1. Pb₂Sc₄N [I4/mmm]: r2SCAN meta-GGA interband ε2 (3 eV) 12, interband ε2 (5 eV) 11